Simulation summary

| Crystal | Space group | System | Functional | Remark | MLIP energy of adjacent coadsorbed H2 fragments (MLIP-relaxed structures) [eV] |
|---|---|---|---|---|---|
| (110)-oriented B2 ScRh surface | Pm-3m, #221 | - | PET-MAD, on structures that it relaxed and DFT didn't | on (110), next to Rh and Sc | -1.79 |
| (101)-oriented VMn3P4 surface | Pm, #6 | - | PET-MAD, on structures that it relaxed and DFT didn't | on the second side of (101), next to Mn and P | -0.69 |
| (111)-oriented L12 PdCu3 surface | - | - | PET-MAD, on structures that it relaxed and DFT didn't | on (111), next to Cu and Pd | -0.82 |
| Ti3C2Sb | P63/mmc | (0001) surface | PET-MAD, on structures that it relaxed and DFT didn't | on (0001), next to Ti | -1.62 |
| La3Ni4Si4 | Immm | (114) surface | PET-MAD, on structures that it relaxed and DFT didn't | on (114), next to La, Ni and Si | -1.13 |
| (10-11)-oriented Pt2AuIn4 surface | R-3m, #166 | - | PET-MAD, on structures that it relaxed and DFT didn't | on (10−11), next to Au and Pt | 0.06 |
| WRu3 | P63/mmc | (0001) surface | PET-MAD, on structures that it relaxed and DFT didn't | on (0001), next to Ru and W | -0.96 |
| (112)-oriented NiZn3 surface | I4/mmm, #139 | - | PET-MAD, on structures that it relaxed and DFT didn't | on (112), next to Ni and Zn | -0.64 |